Simulation summary

amorphous Al2O3 network, reaction Al-O + H2S → Al-SH + H-O of one molecule with one Al-O bond, initial state with the molecule next to one typical site: 1.75 Å bond, target Al with 4 O neighbors, leaving O with 3 Al neighbors, angles to the bond 123° and 132°
functional: r2SCAN+rVV10
remark: a learned potential made the glass; other bonds change too
net atomic charge on the attacked Al (Bader): 2.48 e
Bader charge on the leaving O atom: -1.67 e
net atomic charge of the molecule's S from Bader analysis: -0.18 e
partial charge (Bader) on the transferred H: 0.12 e